Computed values

## Pt3CuAl4 (space group R3), Cd_Al center (next to 2 Cu and 5 Pt), 25% Cd substitution
DFT (PBE) results
lattice parameter c: 8.562 Å
average of the 7 shortest interatomic distances from the doping site: 2.747 Å
volume change per atom: 5.915 %

## CoSnO3 (space group R-3)
rev-vdW-DF2 results
remark: doubtful
density of states within about 0.4 eV of the Fermi energy: 0.536 states/eV per atom
spin polarization near the Fermi level: -97.41 %